First-principles data

compound & space group & theory & result \\
\hline
Ca4Ni3C5 & C2/m & r²SCAN & middle principal plasma frequency normalised by the highest 0.74; solar absorptance of a flat surface 62 %; daylight transmittance at a film thickness of 200 nm 0.00 %; quasi-static Q_LSPR (−ε1/ε2) at 555 nm 0.00; 555 nm reflectivity 35 %; reflectance contrast between polarisations at 555 nm 20 points \\
Ta4GeC2 & Cmcm & r²SCAN & middle principal plasma frequency normalised by the highest 0.87; solar absorptance of a flat surface 41 %; daylight transmittance at a film thickness of 10 nm 19 %; quasi-static Q_LSPR (−ε1/ε2) at 633 nm 0.00; 633 nm reflectivity 56 %; reflectance contrast between polarisations at 633 nm 7 points \\
La4ZrN4 & R-3m & r²SCAN & middle principal plasma frequency normalised by the highest 1; solar absorptance of a flat surface 49 %; daylight transmittance at a film thickness of 10 nm 74 %; quasi-static Q_LSPR (−ε1/ε2) at 633 nm 0.27; 633 nm reflectivity 34 %; reflectance contrast between polarisations at 633 nm 22 points \\
YNiAl2 & Cmcm & r²SCAN & middle principal plasma frequency normalised by the highest 0.79; solar absorptance of a flat surface 44 %; daylight transmittance at a film thickness of 200 nm 0.00 %; quasi-static Q_LSPR (−ε1/ε2) at 555 nm 0.00; 555 nm reflectivity 53 %; reflectance contrast between polarisations at 555 nm 4 points \\
TiTaMo & C2/m & r²SCAN+rVV10 & middle principal plasma frequency normalised by the highest 0.86; solar absorptance of a flat surface 37 %; daylight transmittance at a film thickness of 10 nm 20 %; quasi-static Q_LSPR (−ε1/ε2) at 633 nm 0.04; 633 nm reflectivity 57 %; reflectance contrast between polarisations at 633 nm 3 points \\
Mg2Ni3Zn & R-3m & r²SCAN & middle principal plasma frequency normalised by the highest 0.71; solar absorptance of a flat surface 35 %; daylight transmittance at a film thickness of 10 nm 35 %; quasi-static Q_LSPR (−ε1/ε2) at 555 nm 0.77; 555 nm reflectivity 62 %; reflectance contrast between polarisations at 555 nm 10 points \\
Mn3Co4Si & R-3m & r²SCAN & middle principal plasma frequency normalised by the highest 1; solar absorptance of a flat surface 48 %; daylight transmittance at a film thickness of 10 nm 22 %; quasi-static Q_LSPR (−ε1/ε2) at 633 nm 0.00; 633 nm reflectivity 40 %; reflectance contrast between polarisations at 633 nm 0 points \\
CuAl2-type iron distannide & - & r²SCAN & middle principal plasma frequency normalised by the highest 1; solar absorptance of a flat surface 37 %; daylight transmittance at a film thickness of 10 nm 9 %; quasi-static Q_LSPR (−ε1/ε2) at 633 nm 0.00; 633 nm reflectivity 63 %; reflectance contrast between polarisations at 633 nm 1 points \\
Th2OsBr2 & R-3m & r²SCAN & middle principal plasma frequency normalised by the highest 1; solar absorptance of a flat surface 64 %; daylight transmittance at a film thickness of 10 nm 47 %; quasi-static Q_LSPR (−ε1/ε2) at 633 nm 0.00; 633 nm reflectivity 29 %; reflectance contrast between polarisations at 633 nm 7 points \\
Rh2ZrSi & Pnma & r²SCAN & middle principal plasma frequency normalised by the highest 0.77; solar absorptance of a flat surface 44 %; daylight transmittance at a film thickness of 10 nm 19 %; quasi-static Q_LSPR (−ε1/ε2) at 633 nm 0.00; 633 nm reflectivity 52 %; reflectance contrast between polarisations at 633 nm 11 points \\
La3B2N4 & Immm & r²SCAN & middle principal plasma frequency normalised by the highest 0.81; solar absorptance of a flat surface 73 %; daylight transmittance at a film thickness of 10 nm 68 %; quasi-static Q_LSPR (−ε1/ε2) at 633 nm 0.00; 633 nm reflectivity 20 %; reflectance contrast between polarisations at 633 nm 16 points \\
LaCoSiN & P4/nmm & r²SCAN & middle principal plasma frequency normalised by the highest 1; solar absorptance of a flat surface 56 %; daylight transmittance at a film thickness of 10 nm 53 %; quasi-static Q_LSPR (−ε1/ε2) at 633 nm 0.00; 633 nm reflectivity 35 %; reflectance contrast between polarisations at 633 nm 10 points \\